Simulation summary

Crystal; Space group; System; Method; Result
Hg4As3P5; P1; -; PET-OMat-S+D3(BJ) (machine-learned potential); lowest optical phonon at the zone centre (negative if imaginary) 31.98 cm⁻¹
Ti8NiCu3; P4/mmm; -; DFT-HSE06; density of states within about 0.4 eV of the Fermi level 0.447 states/eV per atom
AgInSe2; P42/m; -1% strain applied along the [100] axis; DFT-PBEsol; "energy relative to the unstrained cell 0.103 meV/atom; uniaxial stress, positive in tension -0.082 GPa"
Ta2W3; I4/mmm; -; DFT-HSE06; formation energy -0.12 eV per atom